Calculated properties

BeCd4Se4S (I-4) was studied in r²SCAN, where its bulk modulus equals 58 GPa.
monoclinic Sc<sub>8</sub>TeSe<sub>7</sub> (C2/m, no. 12) was studied in PET-MAD-S 1.6 (machine-learned potential), where its bulk modulus equals 86 GPa.